Computed values

We ran DFT-r2SCAN on cubic Al<sub>3</sub>Sc (Pm-3m, #221) (Cu3Au-type (L1_2) structure, compressive loading along [110], other stress components fully relaxed) (remark: past the first instability in r2SCAN) and found that its separation r(Al–Al) of the neighboring atoms pulled apart most under compression to 30% strain is 2.982 Å.

When cubic PtAl<sub>2</sub> (Fm-3m, #225) (fluorite-type structure, at 8 GPa hydrostatic pressure, shear on (001) along [110] with other stresses relaxed, stress and strain relative to the pressurized state) is calculated with DFT-r2SCAN, the d(Al–Al) (most elongated Al–Al bond, shear strain γ = 0%) is 2.900 Å, the d(Al–Al) (most elongated Al–Al bond, shear strain γ = 1.4%) is 2.919 Å, the d(Al–Al) (most elongated Al–Al bond, shear strain γ = 3.5%) is 2.948 Å and the d(Al–Al) (most elongated Al–Al bond, shear strain γ = 7%) is 3.000 Å.